Computed values

- LaBiO2Cl2 (Imma): r²SCANh magnetic moment 0.00 μB per atom